First-principles data

When an Al5NiSc3(10-10) slab [P-62m, hexagonal] (17.3 Å thick) is calculated with HSE (remark: doubtful: it includes the strain energy of another functional's geometry), the surface formation energy is 1.65 J/m².
We ran HSE03 on P substituting for S (site 1 of 2) in Cd7S4Se3 [R3] (1 in 8) (remark: doubtful) and found that its net μ_spin per cell is 0.994 μB and its highest spin moment of any atom is 0.160 μB.
When a HgSn2S3(100) slab [I4/mmm, tetragonal] (8.1 Å thick) is calculated with GGA-PBEsol, the E_vac − E_VBM is 4.73 eV.
When a neutral yttrium vacancy in Ag3Au2Y3 [P31m, trigonal] (24-atom cell, μi = μi(pure element)) is calculated with r²SCAN, the E_form is 2.84 eV.
We ran GGA-PBEsol on Pt4RhCuTi6 [I4/mmm, tetragonal] and found that its average volume per atom is 14.7 Å^3/atom.
We ran r²SCAN on Sn2Ag2La [P4/nmm, tetragonal] and found that its electronic density of states near the Fermi level (within about 0.4 eV) is 0.376 states/eV per atom.
When La10Ge3As3 [P31m, trigonal] is calculated with HISS, the electronic density of states near the Fermi level (within about 0.4 eV) is 0.709 states/eV per atom.
We ran vdW-DF2 on a neutral barium vacancy in V5Ba2O9 [P4/mmm, tetragonal] (32 atoms per supercell) and found that its electronic density of states near the Fermi level (within about 0.4 eV) is 0.402 states/eV per atom.
When InHg2SrSb [C2/m, monoclinic] is calculated with rMGGAC, the electronic density of states near the Fermi level (within about 0.4 eV) is 0.240 states/eV per atom.
When Sn2CuMnS6 [Pm, monoclinic] is calculated with rev-vdW-DF2, the average distance between Cu and its 4 nearest neighbours is 2.357 Å and the average distance between Mn and its 4 nearest neighbours is 2.398 Å.
We ran SevenNet-l3i5 (machine-learned potential) on a neutral hydrogen vacancy (5-fold site) in PdKCsH2 [I4mm, tetragonal] (25-atom cell, μi = μi(pure element)) (remark: doubtful: it relaxed to a cell whose proportions differ from the given one's by over 8%) and found that its E_form is 0.90 eV.
We ran r²SCAN on MoCuAl4 [I4/mmm] and found that its electronic density of states near the Fermi level (within about 0.4 eV) is 0.162 states/eV per atom.
When a Ni6HfSi6(10-11) slab [P6/mmm, hexagonal] (11.1 Å thick) is calculated with r²SCAN, the surface formation energy is 1.78 J/m².
We ran SevenNet-l3i5 (machine-learned potential) on the (001) surface of rock-salt ScAs [Fm-3m] (13.5 Å film) and found that its surface formation energy is 0.61 J/m².
We ran r2SCAN+rVV10 on a neutral C vacancy in MnCO3 [P2/c] (40-atom cell) (remark: not the ground state) and found that its net μ_spin per cell is 36 μB and its highest spin moment of any atom is 4.437 μB.
We ran HSE on a neutral Ni vacancy in Hf2NiSi2 [C2/m] (30-atom cell, from the pure elements) (remark: doubtful: it includes the strain energy of another functional's geometry) and found that its E_form is 2.09 eV.
When a neutral tin vacancy (site 1 of 2) in HgSn3Pb2Te6 [P-1, triclinic] (36-atom cell, μi = μi(pure element)) is calculated with DFT-LDA, the E_form is 0.84 eV.
We ran mBEEF on a neutral ruthenium-on-aluminum antisite in AlRhRuSi [F-43m, cubic] (32 atoms per supercell) and found that its electronic density of states near the Fermi level (within about 0.4 eV) is 0.410 states/eV per atom.
We ran r²SCAN on tellurium substituting for lead in PbO2 [Pnma, orthorhombic] (sublattice concentration 1/8) and found that its a-axis lattice constant is 8.223 Å, its unit cell dimension b is 3.579 Å, its unit cell dimension c is 5.624 Å, its avg. dopant–NN distance (7 neighbors) is 2.147 Å and its ΔV_atom/V_atom is 3.333 %.
When a neutral palladium vacancy (site 3 of 3) in Cu6Pd6La [C2/m, monoclinic] (26 atoms per supercell) is calculated with N12, the electronic density of states near the Fermi level (within about 0.4 eV) is 0.333 states/eV per atom.
We ran r2SCAN-L on a neutral chromium vacancy (site 3 of 3) in Cr3WNb4N4 [P4mm, tetragonal] (48-atom cell, μi = μi(pure element)) (remark: doubtful: it includes the strain energy of another functional's geometry) and found that its E_form is 2.59 eV.
We ran GGA-PBEsol on Cu2Pt2Co [R-3m, rhombohedral] (remark: without LO-TO splitting) and found that its highest phonon wavenumber at q = 0 (without LO–TO splitting) is 253 1/cm.
When a neutral Sb vacancy (site 1 of 2) in In5As2Sb3 [C2/m] (30-atom cell) is calculated with DFT-LDA, the electronic density of states near the Fermi level (within about 0.4 eV) is 0.466 states/eV per atom.
We ran HSE on cesium substituting for rubidium in NiRb2Br5 [I4mm, tetragonal] (sublattice concentration 1/8) and found that its calculated E_gap (HOMO-LUMO) is 1.042 eV, its net μ_spin per cell is 4 μB and its highest spin moment of any atom is 1.150 μB.